Calculated properties

When the aqueous cleavage of the Si-Si bond of SiH(SiH3)2-SiH3 (a cluster model of silicon) by OH⁻ (no further explicit waters, etchant at 1 mol/L, associative path) is calculated with ωB97M-V/SMD//B3LYP-D4 (remark: this method missed its lab check; with so few waters the barrier may be far off), the ΔG‡(25 °C, largest rise from reactants or any earlier minimum) is 30.3 kJ mol⁻¹, the lg(k/s⁻¹) per bond from Eyring theory at 25 °C and c(etchant) = 1 mol/L is 7.5 and the base-10 logarithm of the second-order rate constant per bond in L/(mol·s) from the Eyring equation at 25 °C and infinite dilution is 7.5.
When the aqueous cleavage of the Ge-Ge bond of GeH2(GeH3)-GeH3 (a cluster model of germanium) by F⁻ (2 further explicit waters, etchant at 1 mol/L, direct path with no adduct) is calculated with ωB97M-V/C-PCM//B3LYP-D4 (remark: this method missed its lab check; ωB97M-V's barriers for Ge and SiGe are far above those from measured etch rates), the ΔG‡(25 °C, largest rise from reactants or any earlier minimum) is 135.5 kJ mol⁻¹ and the lg(k/s⁻¹) per bond from Eyring theory at 25 °C and c(etchant) = 1 mol/L is -10.9.
We ran r2SCAN-D4/SMD//B3LYP-D4 on the aqueous cleavage of the Si-O bond of Si(OH)2F-OSiH3 (a cluster model of SiO2) by HF (4 further explicit waters, etchant at 1 mol/L, an alternative to the lowest path found, associative path) (remark: this method missed its lab check) and found that its ΔG‡(25 °C, largest rise from reactants or any earlier minimum) is 41.1 kJ mol⁻¹.
When the aqueous oxidation of the Ge-Ge bond of GeH2(OH)-GeH3 (a cluster model of germanium) by peracetic acid with HF (3 further explicit waters, etchant at 1 mol/L, its parts already together, multistep oxidation) is calculated with ωB97M-V/SMD//B3LYP-D4 (remark: this method missed its lab check; probably too high, as this functional overestimates saddles with a long O-O bond; ωB97M-V's barriers for Ge and SiGe are far above those from measured etch rates), the ΔG‡(25 °C, largest rise from reactants or any earlier minimum) is 110.2 kJ mol⁻¹ and the log₁₀(k_TST/s⁻¹) per bond (25 °C, [preassociated etchant] = 1 M) is -6.5.
When the aqueous reaction in which H₂SO₅ oxidizes the silicon–silicon bond of SiH(OH)-Si on an edge of the hydrogen-capped ten-silicon cage representing the silicon (100) face (stepwise oxidation mechanism, with 3 additional explicit waters, etchant as a preformed complex at 1 M) is calculated with PBE0-D3(BJ)/SMD//B3LYP-D4 (remark: this method missed its lab check), the ΔG‡(25 °C, largest rise from reactants or any earlier minimum) is 91.0 kJ mol⁻¹ and the log₁₀(k_TST/s⁻¹) per bond (25 °C, [preassociated etchant] = 1 M) is -3.1.
When HF-assisted peracetic acid oxidation of the Si–H bond in Si(SiH₃)₂F-H in water (Si cluster model) (stepwise oxidation mechanism, with 3 additional explicit waters, etchant as a preformed complex at 1 M) is calculated with PBE0-D3(BJ)/SMD//B3LYP-D4 (remark: this method missed its lab check), the ΔG‡(25 °C, largest rise from reactants or any earlier minimum) is 79.2 kJ mol⁻¹ and the log₁₀(k_TST/s⁻¹) per bond (25 °C, [preassociated etchant] = 1 M) is -1.1.
When HF₂⁻-induced Ge-H bond rupture in the GeH₂(SiH₃)-H cluster of SiGe, with NH₄⁺, in water (3 additional explicit water molecules, 1 M preassociated etchant, direct pathway without adduct formation) is calculated with LC-ωPBE-D3(BJ)/SMD//B3LYP-D4 (remark: this method missed its lab check; ωB97M-V's barriers for Ge and SiGe are far above those from measured etch rates), the ΔG‡(25 °C, largest rise from reactants or any earlier minimum) is 135.4 kJ mol⁻¹ and the log₁₀(k_TST/s⁻¹) per bond (25 °C, [preassociated etchant] = 1 M) is -10.9.
When the aqueous cleavage of the Ga-O bond of GaCl2(H2O)-OGa(OH)2(H2O) (a cluster model of Ga2O3) by acid hydrolysis with H3O⁺ (3 further explicit waters, etchant at 1 mol/L, hydrolysis) is calculated with r2SCAN-D4/SMD//B3LYP-D4 (remark: this method missed its lab check; the metal has fewer neighbors than in many solids, so may react far more easily than its film; the metal may hold too few waters; ωB97M-V's barriers on metals are below measured ones; forms with a further bridge, which can be much lower, were left out), the ΔG‡(25 °C, largest rise from reactants or any earlier minimum) is 22.5 kJ mol⁻¹ and the lg(k/s⁻¹) per bond from Eyring theory at 25 °C and c(etchant) = 1 mol/L is 8.8.
When the reaction of the HF₂⁻ anion with SiF₃–NHCH₃ (model compound for SiCN) that cleaves the Si–N linkage in water (3 additional explicit waters, etchant concentration 1 mol/L, associative mechanism, alternative to the lowest-energy path located) is calculated with ωB97M-V/C-PCM//B3LYP-D4 (remark: this method missed its lab check; ωB97M-V's Si-N barriers are far below those from measured etch rates), the ΔG‡(25 °C, largest rise from reactants or any earlier minimum) is 52.7 kJ mol⁻¹.
We ran PBE0-D3(BJ)/SMD//B3LYP-D4 on the aqueous oxidation of the Si-H bond of Si(SiH3)(OH)2-H (a cluster model of silicon) by H2O2 with HF (3 further explicit waters, etchant at 1 mol/L, its parts already together, multistep oxidation) (remark: this method missed its lab check) and found that its ΔG‡(25 °C, largest rise from reactants or any earlier minimum) is 88.1 kJ mol⁻¹ and its log₁₀(k_TST/s⁻¹) per bond (25 °C, [preassociated etchant] = 1 M) is -2.6.
We ran PBE0-D3(BJ)/SMD//B3LYP-D4 on the oxidation of the Al–Sb bond in the AlSb cluster model Al(OH)₂(H₂O)-SbH₂ by H₂O₂ in aqueous solution (3 additional explicit water molecules, 1 M etchant, stepwise oxidation, alternative to the lowest pathway found) (remark: this method missed its lab check; the metal has fewer neighbors than in many solids, so may react far more easily than its film; the metal may hold too few waters; ωB97M-V's barriers on metals are below measured ones) and found that its ΔG‡(25 °C, largest rise from reactants or any earlier minimum) is 43.6 kJ mol⁻¹.
When the aqueous cleavage of the Si-N bond of Si(NH2)3-N(SiH3)2 (a cluster model of silicon nitride) by H2O2 (keeping its O-O bond) (3 further explicit waters, etchant at 1 mol/L, an alternative to the lowest path found, associative path) is calculated with ωB97M-V/C-PCM//B3LYP-D4 (remark: this method missed its lab check; ωB97M-V's Si-N barriers are far below those from measured etch rates), the ΔG‡(25 °C, largest rise from reactants or any earlier minimum) is 85.1 kJ mol⁻¹.
We ran PBE0-D3(BJ)/SMD//B3LYP-D4 on Si-N bond breaking by acid hydrolysis (H₃O⁺ in water, Si3N4 cluster model SiF₃-NHSiH₃) (associative pathway, 4 additional explicit waters, etchant concentration 1 mol/L) (remark: this method missed its lab check; probably too high, as the hydronium must stay beside the bond; ωB97M-V's Si-N barriers are far below those from measured etch rates) and found that its ΔG‡(25 °C, largest rise from reactants or any earlier minimum) is 41.2 kJ mol⁻¹ and its lg(k/s⁻¹) per bond from Eyring theory at 25 °C and c(etchant) = 1 mol/L is 5.6.
We ran PBE0-D3(BJ)/SMD//B3LYP-D4 on the aqueous cleavage of the Al-P bond of Al(OH)2(H2O)-PH2 (a cluster model of AlP) by H3PO4 (3 further explicit waters, etchant at 1 mol/L, an alternative to the lowest path found, direct path with no adduct) (remark: this method missed its lab check; the vibrations don't confirm a saddle; the metal has fewer neighbors than in many solids, so may react far more easily than its film; the metal may hold too few waters; ωB97M-V's barriers on metals are below measured ones) and found that its ΔG‡(25 °C, largest rise from reactants or any earlier minimum) is 34.9 kJ mol⁻¹.
We ran LC-ωPBE-D3(BJ)/SMD//B3LYP-D4 on H₃O⁺-assisted hydrolysis of Zr(OH)F₂–OZr(OH)₃ (a cluster mimicking ZrO₂) at the Zr–O bond in water (3 extra explicit H2O, [etchant] = 1 M, hydrolysis pathway) (remark: this method missed its lab check; the metal has fewer neighbors than in many solids, so may react far more easily than its film; the metal may hold too few waters; ωB97M-V's barriers on metals are below measured ones; forms with a further bridge, which can be much lower, were left out) and found that its ΔG‡(25 °C, largest rise from reactants or any earlier minimum) is 53.9 kJ mol⁻¹ and its lg(k/s⁻¹) per bond from Eyring theory at 25 °C and c(etchant) = 1 mol/L is 3.3.
We ran r2SCAN-D4/SMD//B3LYP-D4 on H₃PO₄-assisted aqueous Si–N bond hydrolysis at SiF₂-NH in the cyclic silicon nitride cluster model SiF₂NH(SiH₂NH) (associative pathway, 3 additional explicit waters, etchant concentration 1 mol/L) (remark: this method missed its lab check; another path, with a much lower barrier, may be taken instead; ωB97M-V's Si-N barriers are far below those from measured etch rates) and found that its ΔG‡(25 °C, largest rise from reactants or any earlier minimum) is 45.4 kJ mol⁻¹ and its lg(k/s⁻¹) per bond from Eyring theory at 25 °C and c(etchant) = 1 mol/L is 4.8.
When the oxidation of the Si–Sn bond in the SiGeSn cluster model SiH₃-SnH₃ by H₂O₂ in aqueous solution (1 M etchant plus 3 more explicit water molecules, one-step oxidation channel, not the lowest channel identified) is calculated with LC-ωPBE-D3(BJ)/SMD//B3LYP-D4 (remark: this method missed its lab check), the ΔG‡(25 °C, largest rise from reactants or any earlier minimum) is 127.0 kJ mol⁻¹.
When the aqueous cleavage of the Si-O bond of SiH2(SiH3)-OH (a cluster model of silicon) by OH⁻ (associative pathway, 3 additional explicit waters, etchant concentration 1 mol/L) is calculated with ωB97M-V/SMD//B3LYP-D4 (remark: this method missed its lab check), the ΔG‡(25 °C, largest rise from reactants or any earlier minimum) is 50.4 kJ mol⁻¹, the lg(k/s⁻¹) per bond from Eyring theory at 25 °C and c(etchant) = 1 mol/L is 4.0 and the base-10 logarithm of the second-order rate constant per bond in L/(mol·s) from the Eyring equation at 25 °C and infinite dilution is 5.7.
We ran r2SCAN-D4/SMD//B3LYP-D4 on the Si–Si bond-breaking reaction of NH₄⁺/F⁻ with SiH(OH)₂-SiH₃, a cluster model for silicon, in water (1 M pre-complexed etchant, +3 explicit H2O, associative route, alternative to the lowest route found) (remark: this method missed its lab check) and found that its ΔG‡(25 °C, largest rise from reactants or any earlier minimum) is 51.9 kJ mol⁻¹.
When the Si-O bond cleavage of cluster Si(CH₂CH₂CF₃)(OH)₂-OSiH₃ (modelling a low-k film or a silane monolayer) by aqueous H₃PO₄ (associative pathway, 3 additional explicit waters, etchant concentration 1 mol/L) is calculated with PBE0-D3(BJ)/SMD//B3LYP-D4 (remark: this method missed its lab check; a lower path may exist), the ΔG‡(25 °C, largest rise from reactants or any earlier minimum) is 77.7 kJ mol⁻¹ and the lg(k/s⁻¹) per bond from Eyring theory at 25 °C and c(etchant) = 1 mol/L is -0.8.
We ran DLPNO-CCSD(T)/CBS//B3LYP-D4 plus ωB97M-V/SMD solvation on rupture of the silicon–carbon bond of the low-k organosilicate model compound Si(OH)₃-CH₃ by HF in an aqueous medium (4 additional explicit waters, etchant concentration 1 mol/L, associative mechanism, alternative to the lowest-energy path located) (remark: this method missed its lab check) and found that its ΔG‡(25 °C, largest rise from reactants or any earlier minimum) is 177.2 kJ mol⁻¹.
When the aqueous cleavage of the Si-N bond of Si(NH2)3-NH2 (a cluster model of silicon nitride) by HF with H3PO4 (3 further explicit waters, etchant at 1 mol/L, its parts already together, a second alternative to the lowest path found, associative path) is calculated with r2SCAN-D4/SMD//B3LYP-D4 (remark: this method missed its lab check; rough, as a constrained structure stands in for a saddle; ωB97M-V's Si-N barriers are far below those from measured etch rates), the ΔG‡(25 °C, largest rise from reactants or any earlier minimum) is 48.6 kJ mol⁻¹.
When the aqueous etch step in which H2O cleaves the Ge-Ge bond of Ge(OH)₃-GeH₃ (cluster model of Ge) with assistance from H₃PO₄ (associative pathway, 3 additional explicit waters, etchant concentration 1 mol/L) is calculated with ωB97M-V/SMD//B3LYP-D4 (remark: this method missed its lab check; ωB97M-V's barriers for Ge and SiGe are far above those from measured etch rates), the ΔG‡(25 °C, largest rise from reactants or any earlier minimum) is 162.2 kJ mol⁻¹, the lg(k/s⁻¹) per bond from Eyring theory at 25 °C and c(etchant) = 1 mol/L is -15.6 and the base-10 logarithm of the second-order rate constant per bond in L/(mol·s) from the Eyring equation at 25 °C and infinite dilution is -15.6.
We ran ωB97M-V/SMD//B3LYP-D4 on H₃O⁺-assisted hydrolysis of Si(OH)₂F–OSi(OH)₃ (a cluster mimicking SiO₂) at the Si–O bond in water (1 extra explicit H2O, etchant concentration 1 mol/L, stepwise via adduct) (remark: this method missed its lab check; with so few waters the barrier may be far off) and found that its ΔG‡(25 °C, largest rise from reactants or any earlier minimum) is 88.8 kJ mol⁻¹, its lg(k/s⁻¹) per bond from Eyring theory at 25 °C and c(etchant) = 1 mol/L is -2.8 and its base-10 logarithm of the second-order rate constant per bond in L/(mol·s) from the Eyring equation at 25 °C and infinite dilution is -2.8.